DFT results

Crystal; Space group; Case; Method; Remark; Result; expt.
GeSe₂; P6₃/mmc, hexagonal; -; PET-OMAD-S (machine-learned potential); doubtful: it includes the strain energy of another functional's geometry; ΔE relative to Fdd2 246.4 meV per atom; -
ordered ZnSe₀.₅Te₀.₅; P4̄m2, tetragonal; -1% uniaxial strain along [110]; rSCAN; -; computed energy band gap 1.32 eV; unstrained ZnSe0.5Te0.5 (alloy, F-43m): band gap = 2.3 eV
Fe2RuPd2Ni3; Pmm2; -1.5% biaxial strain in the (010) plane; PW91; -; net spin moment 1.20 μB/atom; -
LiSbS₂; R3m, rhombohedral; -; PBEsol; -; conduction-band effective mass 0.78 m_e; -
CoPtSi2; P21; -; MS2; -; density of states within about 0.2 eV of the Fermi energy 0.385 states/eV per atom; -
double perovskite Ba₂CaIrO₆; -; +0.8% uniaxial strain along [001]; PBE; not the ground state; uniaxial stress (tension positive) 1.442 GPa; -
Li₂AuSb; F4̄3m, cubic; on the lattice of Li2AgSb; PBEsol; -; "average nearest-neighbour interatomic distance 2.834 Å; mean distance between the gold site and the 8 closest atoms 2.834 Å"; -
Co₃NiCu₃Hg; P6̄m2, hexagonal; -; PBE; -; "density of states within about 0.2 eV of the Fermi energy 0.878 states/eV per atom; spin polarization near E_F -57.87 %; highest spin magnetic moment among all atomic sites 1.541 μ_B"; -
PbSe; -; freestanding sheet, +1.2% biaxial strain in its plane; PET-OMAD-S (machine-learned potential); -; min. optical phonon freq. at Γ (imag. as negative) 31.27 cm^-1; -
ordered InAs₀.₆₂₅Sb₀.₃₇₅; Pm, monoclinic; -; PBE; -; cell volume per atom 32.2 Å^3/atom; -
CdMnCl4; -; sheet, -1% uniaxial strain in its plane, at right angles to a shortest lattice vector; PBE; doubtful; conduction-band effective mass 1.83 m_e; -
Cd₂Nb; Fddd, orthorhombic; -; LDA; -; density of states within about 0.4 eV of the Fermi energy 0.634 states/eV per atom; -
Ru₂CoNi; P6̄m2, hexagonal; -; PBEsol; -; "ρ 11.12 g/cm3; average nearest-neighbour interatomic distance 2.511 Å; lattice parameter along the a axis 2.611 Å; mean distance between the ruthenium site and the 12 closest atoms 2.567 Å"; -
ordered CoGe₀.₅Si₀.₅; P2₁, monoclinic; -; PBEsol; -; mean distance between the cobalt site and the 13 closest atoms 2.563 Å; -
Au₂S; Pn3̄m, cubic; at 3 GPa; HSE06; -; computed energy band gap 2.75 eV; -
CuHgCl₄; P4̄m2, tetragonal; -; PBEsol+D3(BJ); doubtful: it includes the strain energy of another functional's geometry; ΔE_f -0.56 eV per atom; -
ordered GeS₀.₅Se₀.₅; P2₁/m, monoclinic; -1.5% uniaxial strain along [010]; rev-vdW-DF2; -; conduction-band effective mass 0.25 m_e; -
Li₇NbO₆; R3, rhombohedral; -2% biaxial strain in the (0001) plane; r²SCAN; -; conduction-band effective mass 2.64 m_e; -
NaAuSe; P4/nmm; -; PET-OMat-S (machine-learned potential); -; compression modulus 37 GPa; -
TiNbN2; P4/mmm; +1.6% biaxial strain in the (110) plane; LDA; -; computed energy band gap 0.00 eV; -
V₄CN₃; Pm3̄m, cubic; at 7.5 GPa; r²SCAN; -; cell volume per atom 8.5 Å^3/atom; -
SnSSe; -; freestanding sheet, +0.75% uniaxial strain in its plane, at right angles to a shortest lattice vector; rev-vdW-DF2; -; ionisation energy 6.32 eV; -
PtCo₃Si₄; Amm2, orthorhombic; +1.5% biaxial strain in the (010) plane; PBEsol; -; "first-shell Co bond distance (max.) 2.839 Å; (010) out-of-plane strain -1.912 %"; -
RuCoAl2; P4/mmm; -; PBEsol; -; "lattice parameter along the a axis 2.914 Å; c-axis lattice parameter 5.793 Å; ρ 7.225 g/cm3; average nearest-neighbour interatomic distance 2.505 Å"; -
ordered Sn₀.₂₅Si₀.₇₅O₂; Pmmm, orthorhombic; -2% biaxial strain in the (001) plane; rigid-ion Morse (force field); -; "strain energy per atom 16.74 meV per atom; average in-plane stress (tensile positive) -15.11 GPa"; -
TaSbSe₅; I4mm, tetragonal; -; r²SCAN; -; density of states within about 0.2 eV of the Fermi energy 0.449 states/eV per atom; -
KBaI₃; P4/mbm, tetragonal; -; PET-MAD-S 1.6 (machine-learned potential); -; "C11 15.57 GPa; C12 15.33 GPa; C13 4.80 GPa; C33 38.84 GPa; C44 2.69 GPa"; -
K4ZnSb2; C2221; -; PBEsol; -; ΔE_f -0.40 eV per atom; -
LiAgP₂S₆; C2, monoclinic; -1% biaxial strain in the (010) plane; HSE06@PBE; -; computed energy band gap 2.33 eV; -
MoSSe; -; freestanding sheet, +2.4% biaxial strain in its plane; PET-OMAD-S (machine-learned potential); -; "strain energy per atom 15.70 meV per atom; average in-plane stress σ_2D (+ tensile, − compressive) 3.369 N/m"; -
ordered Si₀.₅Ge₀.₅; Pmma, orthorhombic; -; PBE; -; cell volume per atom 22.1 Å^3/atom; -
Mg3ZnO4; Pm-3m; +1.5% shear strain between [001] and [110]; PBE; -; conduction-band effective mass 0.26 m_e; -